Calculations on C12H12Br4N2O4 [C2/c] with r²SCAN+rVV10 yield a field gradient Vzz (N) of -10.4 ×10²¹ V/m², a field gradient's asymmetry (N) of 0.05, a quadrupole coupling size (N) of 5.13 MHz and a highest NQR line (N) of 3.91 MHz.
With r²SCAN, we obtain for tetragonal SrMgPt<sub>2</sub>Zn [I-4m2, tetragonal] a field gradient Vzz (Sr) of 5.83 ×10²¹ V/m², a field gradient's asymmetry (Sr) of 0.00, a quadrupole coupling size (Sr) of 43.0 MHz, a highest NQR line (Sr) of 7.16 MHz, a field gradient Vzz (Mg) of 0.32 ×10²¹ V/m² and a field gradient's asymmetry (Mg) of 0.00.